First-principles data

According to PBEsol, a neutral Ti vacancy in Ti2AlC [R-3m] (28-atom cell) has a density of states N(E) averaged over approximately EF ± 0.4 eV of 0.532 states/eV per atom.
According to rVV10, substitutional calcium on the lithium site in LiO8 [No. 2] (1 out of 4) (remark: doubtful: a missing or small moment may come from starting with too little spin, or none) has a density of states N(E) averaged over approximately EF ± 0.4 eV of 0.363 states/eV per atom.
At the HISS+SOC level, the (010) surface of SrLaAuSTe2 [Cmcm] (21.6 Å film) (remark: doubtful: it includes the strain energy of another functional's geometry) shows an E_surf of 0.55 J/m2.
According to rev-vdW-DF2, NbW2 [No. 164] has a volume of 16.5 Å3/atom.
According to HSE06, the (010) surface of Ni6GaAl5 [No. 65] (12.2 Å thick film) has a workfunction of 4.83 eV.
According to r2SCAN, the (110) surface of HfTiCoIn [P4mm] (8.4 Å film) (remark: doubtful) has a density of states N(E) averaged over approximately EF ± 0.2 eV of 0.697 states/eV per atom, a spin polarization ratio near the Fermi energy of -0.45 % and a max. atomic spin moment ms of 1.161 Bohr magnetons.
At the HSE06 level, substitutional manganese on the tin site in Ca2SnO4 [No. 55] (1 out of 8) shows a substitution energy of 0.56 eV.
According to HISS, the (101) surface of Nb3B2 [P4/mbm] (7.2 Å film) (remark: doubtful: it includes the strain energy of another functional's geometry) has an E_surf of 3.81 J/m2.
According to r2SCAN+D3(BJ), the (010) surface of K4ThO4 [C2/m] (7.5 Å film) has an ionization potential (IP) of 2.71 eV.
At the PBEsol level, substitutional tin on the magnesium site in Mg2YPt9 [No. 123] (1 out of 4) shows a density of states N(E) averaged over approximately EF ± 0.4 eV of 0.682 states/eV per atom.
At the r2SCAN level, substitutional lutetium on the scandium site (site 3 of 4) in Sc5Ga3 [No. 12] (1 out of 20) shows a substitution energy of 0.04 eV.
At the rev-vdW-DF2 level, the (100) surface of MoPd3 [No. 139] (7.7 Å thick film) shows a density of states N(E) averaged over approximately EF ± 0.2 eV of 1.067 states/eV per atom.